FeB-type titanium monosilicide | rev-vdW-DF2 | enthalpy of formation at 298 K (harmonic approximation) -0.759 eV/atom
rhodium(III) iodide (space group #12) | RPBE//rev-vdW-DF2 (remark: not checked against measurements) | harmonic-phonon reaction enthalpy for formation from solid Rh and I2 gas (298 K, 1 bar) -0.235 eV/atom
Ti$_7$P$_4$ (space group #12) | rev-vdW-DF2 (remark: not checked against measurements) | enthalpy of formation at 298 K from solid Ti and black phosphorus (harmonic approximation) -1.171 eV/atom
cubic nickel diphosphide | r²SCAN+rVV10//rev-vdW-DF2 (remark: not checked against measurements) | enthalpy of formation at 298 K from solid Ni and black phosphorus (harmonic approximation) -0.444 eV/atom
tricobalt boride (space group #62) | RPBE//rev-vdW-DF2 (remark: not checked against measurements) | enthalpy of formation at 298 K (harmonic approximation) -0.175 eV/atom
zirconium tribromide (space group #193) | RPBE//rev-vdW-DF2 (remark: not checked against measurements; has imaginary modes; open d shells are described poorly without a U) | harmonic-phonon reaction enthalpy for formation from solid Zr and Br$_2$ gas (298 K, 1 bar) -1.361 eV/atom
Ir$_3$Si$_5$ (space group #14) | optB88-vdW//rev-vdW-DF2 | enthalpy of formation at 298 K (harmonic approximation) -0.525 eV/atom
monoclinic Pt$_3$Si | RPBE//rev-vdW-DF2 | enthalpy of formation at 298 K (harmonic approximation) -0.506 eV/atom
molybdenum diiodide (space group #64) | rev-vdW-DF2 (remark: not checked against measurements) | harmonic-phonon reaction enthalpy for formation from solid Mo and I2 gas (298 K, 1 bar) -0.606 eV/atom
hP12-WB2 (space group P63/mmc) | r²SCAN+rVV10//rev-vdW-DF2 (remark: not checked against measurements) | enthalpy of formation at 298 K (harmonic approximation) -0.348 eV/atom
β-platinum(II) iodide | optB88-vdW//rev-vdW-DF2 (remark: not checked against measurements) | harmonic-phonon reaction enthalpy for formation from solid Pt and I2 gas (298 K, 1 bar) -0.430 eV/atom
titanium diphosphide (space group #62) | r²SCAN+rVV10//rev-vdW-DF2 (remark: not checked against measurements) | enthalpy of formation at 298 K from solid Ti and black phosphorus (harmonic approximation) -0.925 eV/atom